Computed values

HfZrSeTe3 (Cm)
functional: rVV10
D(E) averaged from about 0.2 eV below to about 0.2 eV above E_F: 0.220 states/eV per atom
Voigt–Reuss–Hill shear modulus: 19.19 GPa
VRH-averaged elastic modulus E: 47.22 GPa
ν (Hill average): 0.230